Relaxed structures from a DFT study of interstitial F at the coincidence interface of Si-terminated NiSi2(111) with N-terminated TiN(111)

They can include metastable forms and reference structures, such as a clean host or a free molecule. Learned potentials proposed many of the starting structures, and made any amorphous part.

A slab (N48Ni36Si72Ti36), relaxed in r2SCAN with the first 45 atoms held:
192
Lattice="9.52 3.2978 0 -7.616 6.5957 0 0 0 37.05" pbc="T T F"
Ti 0.306 1.656 12.431
Ti 2.287 3.661 12.417
Ti -0.454 4.377 12.404
Ti -3.348 4.911 12.533
Ti 3.202 8.759 12.548
Ti -2.504 2.222 12.554
Ti 5.094 3.204 12.62
Ti 4.212 5.913 12.556
Ti 1.45 6.527 12.563
Ti -1.447 7.036 12.591
Ti -4.405 7.54 12.559
Ti 0.417 9.352 12.62
N 1.895 2.041 13.598
N -0.888 2.814 13.59
N 1.159 4.834 13.589
N 6.697 3.858 13.659
N -1.688 5.34 13.724
N 0.177 7.631 13.656
N -2.803 8.081 13.655
N 0.099 0.089 13.759
N -3.789 3.319 13.809
N 3.753 4.257 13.755
N -4.71 5.871 13.808
N 3.059 7.093 13.819
Si -4.98 4.329 14.694
Si 1.004 1.163 14.906
Si -1.187 4.036 14.895
Si 2.369 4.491 14.895
Si 6.536 4.207 15.338
Si 0.58 7.601 15.334
Si -3.011 7.752 15.336
Ni -3.132 3.182 15.876
Ni -4.908 6.486 15.88
Ni 2.627 6.594 15.879
Ni 0.74 3.223 16.095
Ni 8.427 3.162 16.114
Ni 4.562 3.312 16.117
Ni -1.251 6.493 16.138
Si -1.142 2.089 16.631
Si 2.664 2.154 16.641
Si 0.696 5.419 16.644
Si -3.08 5.336 16.718
Si 4.481 5.473 16.72
Si -1.163 8.72 16.693
Si 2.723 8.744 16.725
Ti 3.584 2.68 5.678
N 1.984 2.125 6.345
N 3.894 4.33 6.372
N -2.772 8.181 6.391
N -0.851 2.691 6.528
N 6.752 3.779 6.536
N 1.025 4.897 6.508
N -1.853 5.454 6.542
N -4.679 5.96 6.528
N -7.507 6.531 6.543
N 5.783 6.494 6.547
N 2.931 7.052 6.549
N 0.058 7.66 6.555
Ti 0.764 3.235 7.301
Ti 5.458 4.832 7.349
Ti 2.625 5.375 7.327
Ti -3.124 6.577 7.345
Ti -5.91 7.11 7.322
Ti -1.166 1.036 7.367
Ti -2.14 3.782 7.353
Ti -0.258 5.997 7.363
Ti 4.519 7.604 7.372
Ti 1.665 8.173 7.377
Ti -1.232 8.749 7.369
N 0.417 1.585 8.808
N -0.556 4.349 8.831
N 5.209 3.234 8.929
N 2.278 3.807 8.875
N -3.41 4.87 8.876
N 7.055 5.429 8.862
N 4.205 5.949 8.853
N 1.353 6.547 8.863
N -1.512 7.097 8.853
N -4.36 7.557 8.907
N 3.253 8.717 8.881
N 0.4 9.29 8.88
Ti 2.014 2.123 9.926
Ti -0.878 2.694 9.989
Ti 3.889 4.299 9.96
Ti 1.038 4.902 9.983
Ti -1.831 5.433 10.014
Ti -7.526 6.522 10.028
Ti 5.786 6.518 10.047
Ti -2.787 8.174 10.009
Ti 6.744 3.788 10.083
Ti -4.68 5.95 10.051
Ti 2.941 7.078 10.058
Ti 0.098 7.654 10.078
N 0.724 3.224 11.178
N -2.14 3.798 11.241
N 2.642 5.413 11.247
N -5.956 7.072 11.25
N 3.583 2.632 11.255
N 8.297 4.35 11.274
N 5.456 4.862 11.302
N -0.199 6.018 11.264
N -3.071 6.527 11.29
N 4.524 7.616 11.304
N 1.668 8.199 11.302
N -1.189 8.729 11.348
Si -3.104 3.207 18.186
Si -4.94 6.484 18.189
Si 2.651 6.56 18.19
Si 0.742 3.215 18.309
Si 8.412 3.228 18.323
Si 4.516 3.268 18.324
Si -1.185 6.471 18.339
Ni -1.202 2.136 19.041
Ni 2.654 2.068 19.034
Ni 0.775 5.443 19.035
Ni -1.165 8.725 19.018
Ni -3.084 5.374 19.092
Ni 4.522 5.462 19.086
Ni 2.686 8.723 19.101
Si 0.729 1.036 19.813
Si -1.146 4.322 19.808
Si 2.641 4.296 19.787
Si 6.432 4.332 19.805
Si -3.06 7.595 19.806
Si 0.75 7.629 19.799
Si -4.971 4.324 19.869
Si -1.178 2.13 21.38
Si 2.65 2.091 21.368
Si -3.075 5.403 21.401
Si 0.754 5.414 21.363
Si 4.546 5.44 21.391
Si -1.166 8.725 21.363
Si 2.65 8.723 21.408
Ni -1.139 4.328 22.139
Ni 2.651 4.28 22.102
Ni 6.441 4.328 22.135
Ni -3.049 7.609 22.129
Ni 0.721 7.613 22.12
Ni 0.721 1.039 22.153
Ni -4.973 4.331 22.2
Si -3.041 3.221 22.933
Si 4.571 3.215 22.925
Si 8.339 3.227 22.913
Si 2.627 6.492 22.866
Si -4.987 6.555 22.935
Si 0.736 3.221 22.963
Si -1.168 6.496 22.958
Si -4.973 4.348 24.5
Si 2.665 4.285 24.45
Si 6.522 4.359 24.542
Si -3.058 7.623 24.473
Si 0.707 7.577 24.454
Si 0.645 1.083 24.587
Si -1.143 4.261 24.559
Ni 2.618 6.472 25.127
Ni 8.326 3.129 25.176
Ni 4.581 3.212 25.217
Ni -3.077 3.259 25.203
Ni -4.967 6.585 25.216
Ni 0.8 3.274 25.266
Ni -1.19 6.501 25.27
Si 4.546 5.43 25.924
Si 2.652 8.683 25.863
Si 2.664 2.159 26.078
Si -3.11 5.431 26.065
Si 0.722 5.439 26.063
Si -1.177 8.71 26.059
Ni -1.124 2.051 26.562
Si -3.032 3.217 27.517
Si 8.346 3.168 27.514
Si 2.576 6.458 27.497
Si 0.667 3.201 27.62
Si 4.515 3.256 27.579
Si -5.04 6.603 27.603
Si -1.219 6.577 27.64
Ni 2.664 8.583 28.047
Ni 4.527 5.494 28.124
Ni 2.671 2.217 28.406
Ni -3.135 5.435 28.354
Ni 0.671 5.439 28.375
Ni -1.204 8.784 28.373
Ni 0.505 1.059 28.583
Si -1.348 2.131 29.007
Si -3.098 7.635 29.102
Si 0.772 7.72 29.135
Si -1.238 4.489 29.176
Si 2.653 4.45 29.159
Si 4.499 7.631 29.237
Si 6.109 4.305 29.374
Si 2.583 9.063 30.271
Si 1.63 1.545 30.455
Si 4.349 5.481 30.543

A slab (FN48Ni36Si72Ti36), relaxed in r2SCAN with the first 45 atoms held:
193
Lattice="9.52 3.2978 0 -7.616 6.5957 0 0 0 37.05" pbc="T T F"
Ti 0.306 1.656 12.431
Ti 2.287 3.661 12.417
Ti -0.454 4.377 12.404
Ti -3.348 4.911 12.533
Ti 3.202 8.759 12.548
Ti -2.504 2.222 12.554
Ti 5.094 3.204 12.62
Ti 4.212 5.913 12.556
Ti 1.45 6.527 12.563
Ti -1.447 7.036 12.591
Ti -4.405 7.54 12.559
Ti 0.417 9.352 12.62
N 1.895 2.041 13.598
N -0.888 2.814 13.59
N 1.159 4.834 13.589
N 6.697 3.858 13.659
N -1.688 5.34 13.724
N 0.177 7.631 13.656
N -2.803 8.081 13.655
N 0.099 0.089 13.759
N -3.789 3.319 13.809
N 3.753 4.257 13.755
N -4.71 5.871 13.808
N 3.059 7.093 13.819
Si -4.98 4.329 14.694
Si 1.004 1.163 14.906
Si -1.187 4.036 14.895
Si 2.369 4.491 14.895
Si 6.536 4.207 15.338
Si 0.58 7.601 15.334
Si -3.011 7.752 15.336
Ni -3.132 3.182 15.876
Ni -4.908 6.486 15.88
Ni 2.627 6.594 15.879
Ni 0.74 3.223 16.095
Ni 8.427 3.162 16.114
Ni 4.562 3.312 16.117
Ni -1.251 6.493 16.138
Si -1.142 2.089 16.631
Si 2.664 2.154 16.641
Si 0.696 5.419 16.644
Si -3.08 5.336 16.718
Si 4.481 5.473 16.72
Si -1.163 8.72 16.693
Si 2.723 8.744 16.725
F -1.182 8.73 3.79
Ti -1.183 8.728 5.555
N 6.751 3.799 6.367
N 0.101 7.618 6.365
N -2.788 8.17 6.364
N 2.015 2.13 6.529
N -0.879 2.658 6.529
N 3.894 4.333 6.52
N 1.027 4.901 6.528
N -1.821 5.427 6.517
N -4.652 5.982 6.547
N -7.528 6.526 6.521
N 5.788 6.505 6.548
N 2.927 7.097 6.548
Ti 3.644 2.67 7.303
Ti 0.72 3.231 7.316
Ti -2.138 3.769 7.341
Ti 8.292 4.275 7.304
Ti 5.509 4.811 7.311
Ti 2.616 5.436 7.345
Ti -0.256 6.044 7.299
Ti -3.043 6.588 7.306
Ti -5.934 7.082 7.344
Ti 1.599 8.186 7.311
Ti -4.992 4.33 7.353
N 0.405 1.576 8.849
N 2.311 3.782 8.848
N -0.552 4.329 8.844
N 7.045 5.403 8.847
N 1.345 6.559 8.846
N -4.324 7.621 8.845
N 5.127 3.249 8.93
N -3.404 4.868 8.892
N -6.254 5.436 8.896
N 4.2 5.98 8.896
N -1.498 7.038 8.925
N 0.438 9.3 8.93
Ti 1.998 2.122 9.981
Ti -0.875 2.673 9.977
Ti 6.735 3.758 9.999
Ti 3.886 4.337 10.014
Ti 1.041 4.889 9.976
Ti -1.821 5.417 9.998
Ti -4.662 5.96 10.041
Ti -7.519 6.53 10.014
Ti 5.776 6.522 10.041
Ti 2.95 7.097 10.047
Ti 0.079 7.65 9.994
Ti -2.746 8.173 9.992
N 0.719 3.228 11.179
N -2.14 3.788 11.243
N 3.592 2.627 11.268
N -4.993 4.328 11.297
N 8.285 4.343 11.269
N 5.466 4.86 11.302
N 2.633 5.427 11.254
N -0.193 6.019 11.258
N -3.065 6.526 11.29
N -5.948 7.069 11.253
N 1.663 8.198 11.3
N -1.183 8.729 11.331
Si -3.105 3.209 18.186
Si -4.94 6.486 18.189
Si 2.651 6.561 18.19
Si 0.742 3.218 18.309
Si 8.412 3.23 18.323
Si 4.516 3.27 18.324
Si -1.185 6.474 18.339
Ni -1.203 2.139 19.041
Ni 2.654 2.07 19.034
Ni 0.775 5.446 19.035
Ni -1.165 8.728 19.018
Ni -3.084 5.377 19.092
Ni 4.522 5.464 19.086
Ni 2.686 8.726 19.1
Si 0.728 1.039 19.813
Si -1.146 4.325 19.809
Si 2.641 4.299 19.787
Si 6.432 4.335 19.805
Si -3.06 7.598 19.806
Si 0.75 7.632 19.799
Si -4.971 4.326 19.868
Si -1.178 2.134 21.379
Si 2.65 2.096 21.368
Si -3.075 5.408 21.402
Si 0.754 5.419 21.363
Si 4.546 5.445 21.392
Si -1.166 8.73 21.363
Si 2.65 8.728 21.408
Ni -1.14 4.333 22.14
Ni 2.652 4.286 22.102
Ni 6.441 4.333 22.136
Ni -3.049 7.614 22.129
Ni 0.721 7.619 22.12
Ni 0.721 1.045 22.152
Ni -4.974 4.336 22.2
Si -3.041 3.227 22.934
Si 4.571 3.221 22.926
Si 8.339 3.232 22.913
Si 2.627 6.497 22.866
Si -4.987 6.56 22.935
Si 0.736 3.226 22.963
Si -1.168 6.501 22.958
Si 2.665 4.292 24.451
Si -4.972 4.354 24.499
Si 6.523 4.365 24.543
Si -3.058 7.629 24.473
Si 0.708 7.583 24.455
Si 0.646 1.09 24.587
Si -1.143 4.267 24.56
Ni 2.618 6.478 25.127
Ni 8.327 3.135 25.176
Ni 4.581 3.219 25.218
Ni -3.077 3.266 25.203
Ni -4.966 6.592 25.216
Ni 0.8 3.281 25.266
Ni -1.19 6.508 25.27
Si 4.547 5.437 25.925
Si 2.653 8.69 25.863
Si 2.664 2.166 26.079
Si -3.109 5.438 26.065
Si 0.722 5.446 26.064
Si -1.176 8.717 26.059
Ni -1.125 2.059 26.561
Si -3.032 3.225 27.517
Si 8.345 3.175 27.513
Si 2.576 6.466 27.497
Si 0.668 3.21 27.62
Si 4.515 3.264 27.58
Si -5.039 6.61 27.603
Si -1.218 6.584 27.641
Ni 2.665 8.591 28.047
Ni 4.527 5.502 28.126
Ni 2.672 2.224 28.407
Ni -3.134 5.443 28.354
Ni 0.672 5.447 28.377
Ni -1.203 8.792 28.373
Ni 0.502 1.069 28.58
Si -1.349 2.141 29.008
Si -3.097 7.642 29.101
Si 0.774 7.729 29.137
Si -1.237 4.499 29.18
Si 2.654 4.457 29.161
Si 4.501 7.639 29.239
Si 6.11 4.313 29.374
Si 2.585 9.073 30.271
Si 1.623 1.559 30.454
Si 4.35 5.489 30.544

A slab (N48Ni36Si72Ti36), relaxed in r2SCAN with the first 45 atoms held:
192
Lattice="9.52 3.2978 0 -7.616 6.5957 0 0 0 37.05" pbc="T T F"
Ti 0.306 1.656 12.431
Ti 2.287 3.661 12.417
Ti -0.454 4.377 12.404
Ti -3.348 4.911 12.533
Ti 3.202 8.759 12.548
Ti -2.504 2.222 12.554
Ti 5.094 3.204 12.62
Ti 4.212 5.913 12.556
Ti 1.45 6.527 12.563
Ti -1.447 7.036 12.591
Ti -4.405 7.54 12.559
Ti 0.417 9.352 12.62
N 1.895 2.041 13.598
N -0.888 2.814 13.59
N 1.159 4.834 13.589
N 6.697 3.858 13.659
N -1.688 5.34 13.724
N 0.177 7.631 13.656
N -2.803 8.081 13.655
N 0.099 0.089 13.759
N -3.789 3.319 13.809
N 3.753 4.257 13.755
N -4.71 5.871 13.808
N 3.059 7.093 13.819
Si -4.98 4.329 14.694
Si 1.004 1.163 14.906
Si -1.187 4.036 14.895
Si 2.369 4.491 14.895
Si 6.536 4.207 15.338
Si 0.58 7.601 15.334
Si -3.011 7.752 15.336
Ni -3.132 3.182 15.876
Ni -4.908 6.486 15.88
Ni 2.627 6.594 15.879
Ni 0.74 3.223 16.095
Ni 8.427 3.162 16.114
Ni 4.562 3.312 16.117
Ni -1.251 6.493 16.138
Si -1.142 2.089 16.631
Si 2.664 2.154 16.641
Si 0.696 5.419 16.644
Si -3.08 5.336 16.718
Si 4.481 5.473 16.72
Si -1.163 8.72 16.693
Si 2.723 8.744 16.725
Ti -1.183 8.727 5.682
N 6.748 3.779 6.376
N 0.087 7.629 6.374
N -2.77 8.176 6.373
N 2.025 2.137 6.531
N -0.877 2.645 6.531
N 3.889 4.338 6.526
N 1.015 4.905 6.53
N -1.823 5.419 6.523
N -4.639 5.981 6.549
N -7.52 6.527 6.526
N 5.782 6.494 6.549
N 2.921 7.107 6.55
Ti 3.628 2.687 7.34
Ti 0.72 3.23 7.334
Ti 8.316 4.28 7.341
Ti 5.492 4.824 7.346
Ti -0.263 6.02 7.336
Ti -3.047 6.565 7.341
Ti 1.62 8.194 7.346
Ti -2.139 3.756 7.357
Ti -4.992 4.329 7.37
Ti 2.607 5.443 7.361
Ti -5.923 7.086 7.361
N 0.403 1.575 8.834
N 2.312 3.78 8.834
N -0.552 4.331 8.83
N 7.045 5.403 8.838
N 1.346 6.558 8.837
N -4.325 7.62 8.837
N 5.125 3.251 8.924
N -3.403 4.87 8.877
N -6.256 5.434 8.881
N 4.202 5.978 8.881
N -1.499 7.035 8.919
N 0.441 9.3 8.924
Ti 1.997 2.122 9.995
Ti -0.874 2.675 9.991
Ti 6.734 3.759 10.012
Ti 3.887 4.336 10.028
Ti 1.042 4.889 9.99
Ti -1.821 5.419 10.013
Ti -7.521 6.53 10.028
Ti 5.777 6.523 10.05
Ti 0.079 7.651 10.008
Ti -2.746 8.173 10.006
Ti -4.663 5.962 10.05
Ti 2.949 7.097 10.056
N 0.719 3.228 11.181
N -2.142 3.788 11.245
N 3.592 2.626 11.268
N -4.993 4.328 11.299
N 8.284 4.343 11.269
N 5.466 4.861 11.301
N 2.634 5.427 11.255
N -0.192 6.019 11.259
N -3.066 6.526 11.29
N -5.949 7.068 11.255
N 1.663 8.197 11.3
N -1.183 8.729 11.332
Si -3.106 3.209 18.186
Si -4.941 6.486 18.189
Si 2.651 6.561 18.189
Si 0.741 3.217 18.309
Si 8.411 3.23 18.323
Si 4.515 3.269 18.324
Si -1.186 6.473 18.339
Ni -1.204 2.139 19.041
Ni 2.652 2.07 19.033
Ni 0.774 5.445 19.035
Ni -1.166 8.727 19.018
Ni -3.086 5.376 19.092
Ni 4.521 5.463 19.086
Ni 2.685 8.725 19.101
Si 0.727 1.039 19.813
Si -1.147 4.325 19.808
Si 2.64 4.298 19.787
Si 6.43 4.334 19.805
Si -3.061 7.598 19.806
Si 0.749 7.631 19.799
Si -4.972 4.326 19.868
Si -1.18 2.133 21.38
Si 2.648 2.095 21.368
Si -3.077 5.407 21.401
Si 0.752 5.418 21.363
Si 4.545 5.444 21.392
Si -1.168 8.729 21.363
Si 2.648 8.727 21.408
Ni -1.141 4.332 22.139
Ni 2.649 4.285 22.102
Ni 6.439 4.332 22.135
Ni -3.052 7.613 22.129
Ni 0.719 7.618 22.121
Ni 0.719 1.043 22.153
Ni -4.975 4.335 22.2
Si -3.043 3.226 22.933
Si 4.569 3.22 22.925
Si 8.337 3.231 22.913
Si 2.625 6.496 22.866
Si -4.989 6.559 22.935
Si 0.734 3.225 22.962
Si -1.17 6.5 22.958
Si 2.662 4.291 24.45
Si -4.975 4.353 24.499
Si 6.52 4.364 24.542
Si -3.061 7.628 24.473
Si 0.705 7.582 24.455
Si 0.643 1.089 24.587
Si -1.146 4.266 24.559
Ni 2.615 6.477 25.127
Ni 8.323 3.134 25.176
Ni 4.578 3.218 25.217
Ni -3.08 3.265 25.203
Ni -4.97 6.591 25.217
Ni 0.798 3.28 25.265
Ni -1.193 6.507 25.27
Si 4.544 5.436 25.924
Si 2.65 8.689 25.862
Si 2.661 2.165 26.078
Si -3.112 5.437 26.065
Si 0.719 5.444 26.063
Si -1.179 8.716 26.059
Ni -1.127 2.057 26.562
Si -3.035 3.224 27.517
Si 8.343 3.175 27.513
Si 2.573 6.465 27.497
Si 0.665 3.208 27.62
Si 4.512 3.263 27.579
Si -5.042 6.61 27.603
Si -1.221 6.583 27.64
Ni 2.662 8.59 28.047
Ni 4.524 5.5 28.125
Ni 2.668 2.224 28.406
Ni -3.137 5.441 28.354
Ni 0.669 5.446 28.376
Ni -1.206 8.79 28.373
Ni 0.501 1.066 28.581
Si -1.35 2.138 29.006
Si -3.1 7.642 29.102
Si 0.77 7.727 29.136
Si -1.24 4.496 29.176
Si 2.651 4.456 29.16
Si 4.497 7.637 29.238
Si 6.107 4.312 29.373
Si 2.581 9.071 30.271
Si 1.626 1.552 30.454
Si 4.347 5.487 30.543

A slab (FN48Ni36Si72Ti36), relaxed in r2SCAN with the first 45 atoms held:
193
Lattice="9.52 3.2978 0 -7.616 6.5957 0 0 0 37.05" pbc="T T F"
Ti 0.306 1.656 12.431
Ti 2.287 3.661 12.417
Ti -0.454 4.377 12.404
Ti -3.348 4.911 12.533
Ti 3.202 8.759 12.548
Ti -2.504 2.222 12.554
Ti 5.094 3.204 12.62
Ti 4.212 5.913 12.556
Ti 1.45 6.527 12.563
Ti -1.447 7.036 12.591
Ti -4.405 7.54 12.559
Ti 0.417 9.352 12.62
N 1.895 2.041 13.598
N -0.888 2.814 13.59
N 1.159 4.834 13.589
N 6.697 3.858 13.659
N -1.688 5.34 13.724
N 0.177 7.631 13.656
N -2.803 8.081 13.655
N 0.099 0.089 13.759
N -3.789 3.319 13.809
N 3.753 4.257 13.755
N -4.71 5.871 13.808
N 3.059 7.093 13.819
Si -4.98 4.329 14.694
Si 1.004 1.163 14.906
Si -1.187 4.036 14.895
Si 2.369 4.491 14.895
Si 6.536 4.207 15.338
Si 0.58 7.601 15.334
Si -3.011 7.752 15.336
Ni -3.132 3.182 15.876
Ni -4.908 6.486 15.88
Ni 2.627 6.594 15.879
Ni 0.74 3.223 16.095
Ni 8.427 3.162 16.114
Ni 4.562 3.312 16.117
Ni -1.251 6.493 16.138
Si -1.142 2.089 16.631
Si 2.664 2.154 16.641
Si 0.696 5.419 16.644
Si -3.08 5.336 16.718
Si 4.481 5.473 16.72
Si -1.163 8.72 16.693
Si 2.723 8.744 16.725
N 1.996 2.124 6.501
N -0.874 2.677 6.5
N -3.728 3.229 6.519
N 6.744 3.774 6.528
N 3.9 4.328 6.516
N 1.041 4.886 6.5
N -1.82 5.434 6.512
N -4.672 5.974 6.518
N 2.944 7.082 6.52
N 0.085 7.636 6.527
N -2.762 8.175 6.526
N 1.986 9.821 6.516
Ti -1.184 1.028 7.331
Ti 3.579 2.681 7.33
Ti 0.721 3.23 7.298
Ti -2.134 3.782 7.318
Ti -4.991 4.329 7.335
Ti 5.485 4.878 7.342
Ti 2.627 5.426 7.323
Ti -0.233 5.98 7.326
Ti -3.09 6.533 7.337
Ti -5.947 7.078 7.322
Ti 1.67 8.173 7.342
Ti -1.183 8.726 7.362
N 0.393 1.575 8.839
N 2.318 3.772 8.839
N -0.547 4.34 8.835
N 5.162 3.218 8.886
N -3.403 4.881 8.879
N -6.265 5.429 8.883
N 7.048 5.429 8.867
N 4.211 5.973 8.883
N 1.366 6.543 8.866
N -1.489 7.083 8.881
N -4.349 7.61 8.866
N 0.394 9.285 8.886
Ti 1.992 2.112 9.978
Ti -0.881 2.685 9.974
Ti 3.898 4.327 10.013
Ti 1.054 4.89 9.973
Ti -1.818 5.434 9.998
Ti -4.673 5.966 10.036
Ti -7.534 6.525 10.014
Ti 5.785 6.53 10.035
Ti 2.951 7.086 10.043
Ti 6.732 3.783 10.066
Ti 0.102 7.642 10.062
Ti -2.767 8.16 10.06
N 0.719 3.228 11.178
N -2.138 3.797 11.239
N 2.64 5.42 11.249
N -5.958 7.066 11.249
N 3.586 2.629 11.268
N -4.992 4.328 11.297
N 8.289 4.347 11.269
N 5.463 4.866 11.301
N -0.192 6.013 11.259
N -3.068 6.52 11.29
N 1.669 8.198 11.3
N -1.183 8.73 11.346
Si -3.105 3.208 18.187
Si -4.942 6.487 18.188
Si 2.652 6.56 18.19
Si 0.74 3.217 18.309
Si 8.411 3.228 18.323
Si 4.514 3.268 18.324
Si -1.185 6.472 18.339
Ni -1.203 2.137 19.039
Ni 2.65 2.07 19.037
Ni 0.776 5.445 19.036
Ni -1.167 8.726 19.018
Ni -3.088 5.376 19.088
Ni 4.522 5.461 19.088
Ni 2.685 8.725 19.1
Si 0.725 1.036 19.817
Si -1.148 4.324 19.801
Si 2.641 4.298 19.79
Si 6.433 4.332 19.806
Si -3.062 7.596 19.805
Si 0.749 7.631 19.8
Si -4.973 4.324 19.866
Si -1.178 2.132 21.378
Si 2.646 2.093 21.371
Si -3.079 5.405 21.397
Si 0.755 5.417 21.364
Si 4.548 5.439 21.393
Si -1.164 8.727 21.364
Si 2.648 8.724 21.408
Ni -1.143 4.335 22.126
Ni 2.653 4.283 22.107
Ni 6.447 4.329 22.137
Ni -3.051 7.61 22.128
Ni 0.723 7.617 22.123
Ni 0.714 1.038 22.16
Ni -4.976 4.33 22.198
Si -3.04 3.225 22.927
Si 4.575 3.217 22.923
Si 8.337 3.225 22.934
Si 2.626 6.497 22.872
Si -4.989 6.554 22.927
Si 0.73 3.225 22.952
Si -1.168 6.5 22.953
Si -4.98 4.349 24.497
Si -1.154 4.272 24.541
Si 2.662 4.29 24.453
Si 6.526 4.359 24.547
Si -3.056 7.624 24.47
Si 0.707 7.581 24.461
Si 0.63 1.086 24.595
Ni 2.616 6.477 25.136
Ni 8.32 3.124 25.209
Ni 4.587 3.211 25.215
Ni -3.083 3.265 25.192
Ni 0.78 3.284 25.248
Ni -4.972 6.584 25.204
Ni -1.192 6.505 25.263
Si 4.55 5.43 25.918
Si 2.653 8.686 25.887
Si 2.654 2.17 26.021
Si -3.109 5.43 26.047
Si 0.717 5.44 26.064
Si -1.18 8.702 26.091
Ni -1.121 2.045 26.561
Si -3 3.199 27.515
Si 2.589 6.459 27.5
Si 0.649 3.194 27.617
Si 8.367 3.184 27.56
Si 4.537 3.254 27.579
Si -5.025 6.599 27.561
Si -1.218 6.569 27.64
Ni 4.55 5.49 28.117
Ni 2.671 8.579 28.081
Ni 2.666 2.264 28.305
Ni -3.13 5.418 28.324
Ni 0.676 5.436 28.37
Ni -1.213 8.762 28.418
Ni 0.575 1.049 28.666
Si -1.314 2.101 29.02
Si -1.235 4.467 29.149
Si 2.666 4.451 29.119
Si 0.778 7.693 29.125
Si -3.167 7.591 29.186
Si 4.526 7.6 29.233
Si 6.124 4.296 29.37
Si 2.184 1.169 30.284
Si 2.709 9.025 30.329
Si 4.357 5.452 30.538
F 2.087 1.999 31.646
